Formula & Space group & System & Functional & Result \\
\hline
thallium(I) orthoborate & P6$_{3}$/m, No. 176 & - & HSE06, on the structure from r²SCAN, of the electrons alone, at long wavelengths & birefringence in HSE06 0.039; refractive index in HSE06 2.277 \\
rubidium dichromate & C2/c, No. 15 & - & DD-r²SCANH with spin-orbit coupling & excess of the least direct gap over the band gap by DD-r2SCANH 0.02 eV \\
cubic ZrO2 & Fm-3m & - & r²SCAN+rVV10 & energy above competing phases 46 meV/atom \\
LuCuCd$_{2}$Se$_{4}$ & P3m1, No. 156 & temperature: 300, bands: hse06, carriers: electrons, doping: 19 & AMSET (r²SCAN's bands fitted to HSE06's, with spin-orbit coupling) & mobility of electrons at 300 K by AMSET along the second-best axis 262 cm²/(V s); share of polar phonons in the pure crystal's scattering of electrons at 300 K 97 %; rate at which polar phonons scatter electrons in the pure crystal at 300 K 38.1 per ps; conductivity with 10¹⁹ electrons per cm³ at 300 K by AMSET 497 S/cm; Seebeck coefficient with 10¹⁹ electrons per cm³ at 300 K by AMSET -124 μV/K \\